| Compound | Symmetry | Method | Remark | Enthalpy of formation [eV/atom] |
|---|---|---|---|---|
| TaV5O12 | C2/m | DFT-PBEsol | - | -2.55 |
| ordered Sn0.5Ge0.5O2 | I-4, #82 | MACE-MPA-0 (machine-learned potential) | - | -1.66 |
| ordered WS0.5Se1.25Te0.25 | P3m1, #156 | rev-vdW-DF2 | - | -0.56 |
| melilite-type Ca2ZnGe2O7 | - | DFT-PBEsol | - | -2.19 |
| Pd2CoIn | P4/mmm, #123 | MACE-MPA-0 (machine-learned potential) | - | -0.17 |
| ordered Cd0.4Mg0.6Se | I-4m2, #119 | DFT-HSE06 | doubtful: it includes the strain energy of another functional's geometry | -1.15 |
| NiCr2TiO6 | R3, #146 | DFT-PBEsol | - | -2.06 |
| Cd2Be5S7 | R3m, #160 | DFT-r2SCAN | - | -0.98 |
| Fe2PtPd3Ni2 | Pmmm | PET-OMat-S (machine-learned potential) | - | -0.10 |
| SrSc2S4 | I422, #97 | DFT-HSE06 | - | -1.94 |
| CrNi4 | I4/m, #87 | MACE-MPA-0 (machine-learned potential) | - | 0.00 |
| SnGe5SeTe5 | Pm, #6 | PET-OMat-S (machine-learned potential) | - | -0.15 |